Calculated properties

Ge4TeSe3 (space group R3m)
functional: r²SCAN
VRH shear modulus G: 20.39 GPa
VRH-averaged elastic modulus E: 50.77 GPa
C11: 88.36 GPa
C12: 26.51 GPa
C13: 25.06 GPa
C33: 26.74 GPa

HfZrN2 (space group C2/m)
functional: PET-OMat-S (machine-learned potential)
VRH shear modulus G: 132.1 GPa
VRH-averaged elastic modulus E: 335.8 GPa
VRH Poisson's ratio: 0.272

WSiC2 (space group R3m)
functional: SevenNet-l3i5 (machine-learned potential)
VRH shear modulus G: 76.78 GPa
VRH-averaged elastic modulus E: 209.7 GPa
C11: 393.0 GPa
C12: 159.8 GPa
C13: 204.4 GPa
C33: 421.6 GPa

TaNbN2 (space group Imm2)
functional: MACE-MPA-0 (machine-learned potential)
VRH shear modulus G: 172.7 GPa
VRH-averaged elastic modulus E: 453.8 GPa